{"formula": "K2MoOCl5", "sg": "Pnma", "xc": "r2SCAN+U+rVV10", "me* along b [m_0]": 7.1, "electron effective mass along c [m_0]": 13}
{"formula": "monoclinic Tl3Sr2USe6", "sg": "C2/m", "xc": "r2SCAN+rVV10", "effective mass mn* for electrons 8° away from the c axis [m_0]": 4.2, "me* along b [m_0]": 8.1, "electron effective mass m* along a direction tilted 8° from the reciprocal axis a* [m_0]": 9.9}
{"formula": "orthorhombic RaNiO2", "sg": "Cmcm", "xc": "r2SCAN+U", "electron effective mass along c [m_0]": 1.0, "conduction-band effective mass along a [m_0]": 1.6, "me* along b [m_0]": 4.2}
{"formula": "Tl2TaBr2Cl4", "sg": "C2/m", "xc": "r2SCAN+rVV10", "electron effective mass m* along a direction tilted 5° from the reciprocal axis a* [m_0]": 1.7, "me* along b [m_0]": 1.8, "effective mass mn* for electrons 5° away from the c axis [m_0]": 2.2}
{"formula": "Ba2PtO3", "sg": "Immm", "xc": "r²SCAN", "me* along b [m_0]": 0.14, "electron effective mass along c [m_0]": 3.9, "conduction-band effective mass along a [m_0]": 9.7}
{"formula": "triclinic C20H10Cl2N2O2", "sg": "P-1", "xc": "r2SCAN+rVV10", "electron effective mass at 4° from the b axis [m_0]": 1.4, "electron effective mass at 3° from the a axis [m_0]": 4.3, "electron mass 2° off the ab-plane normal [m_0]": 29}
{"formula": "tetragonal PbPaNS2", "sg": "P4/nmm", "xc": "r2SCAN+rVV10", "electron eff. mass (ab plane) [m_0]": 1.1}
{"formula": "dolomite-type MgCd(CO3)2", "sg": "R-3", "xc": "r²SCAN", "electron eff. mass (ab plane) [m_0]": 0.64, "electron effective mass along c [m_0]": 6.3}
{"formula": "tetragonal BaSr2CaSb2O", "sg": "I4mm", "xc": "r2SCAN+rVV10", "electron eff. mass (ab plane) [m_0]": 0.19, "electron effective mass along c [m_0]": 1.0}
{"formula": "orthorhombic ScVPt2Sn2", "sg": "Pmn2_1", "xc": "r²SCAN", "conduction-band effective mass along a [m_0]": 3.4, "electron effective mass along c [m_0]": 3.8, "me* along b [m_0]": 6.5}
{"formula": "tetragonal LiScVF6", "sg": "P4_2nm", "xc": "r2SCAN+U", "electron eff. mass (ab plane) [m_0]": 11, "electron effective mass along c [m_0]": 28}
{"formula": "monoclinic VC10O6N3H8", "sg": "C2", "xc": "r2SCAN+rVV10", "effective mass mn* for electrons 7° away from the c axis [m_0]": 3.0, "electron effective mass m* along a direction tilted 7° from the reciprocal axis a* [m_0]": 12, "me* along b [m_0]": 20}
{"formula": "monoclinic YCuTeS", "sg": "P2_1/c", "xc": "r²SCAN", "electron m* at 19° relative to [101] [m_0]": 0.23, "me* along b [m_0]": 0.62, "electron effective mass at 20° from the a axis [m_0]": 4.0}
{"formula": "tetragonal RbTlSe2", "sg": "I4/mcm", "xc": "r2SCAN+rVV10", "electron eff. mass (ab plane) [m_0]": 0.61, "electron effective mass along c [m_0]": 0.22}
{"formula": "orthorhombic SrAl2Se2S2", "sg": "Cccm", "xc": "r2SCAN+rVV10", "me* along b [m_0]": 0.46, "conduction-band effective mass along a [m_0]": 0.51, "electron effective mass along c [m_0]": 1.6}
{"formula": "rhombohedral Lu6IrO12", "sg": "R-3", "xc": "r²SCAN", "electron eff. mass (ab plane) [m_0]": 15, "electron effective mass along c [m_0]": 27}